DFT results

| Crystal | Symmetry | System | Method | Spin density integrated over the atom's Voronoi cell [electrons] |
|---|---|---|---|---|
| diamond cubic Si | Fd-3m | C on Si's site next to Zn on Si's site, charge 0, spin 1, about C3v symmetry, nucleus: Si with 4 Si at 2.36 Å, 5.95 Å from the atom with the most spin, mean of 6 alike | r2SCAN on HSE06 geometries | 0.016 |